Within GGA-PBEsol, the (010) facet of IrIn2 (Fddd, orthorhombic) (7.5 Å slab) (remark: doubtful: it includes the strain energy of another functional's geometry) is found to have a surface formation energy of 1.26 J/m^2. The (100) facet of Sn (Imma, orthorhombic) (14.4 Å slab) was studied in GGA-PBEsol (remark: doubtful: it includes the strain energy of another functional's geometry), where its surface formation energy equals 0.47 J/m^2. In the lab, Sn (phase not stated) shows a mean surface energy of 0.68 J/m² (at melting point).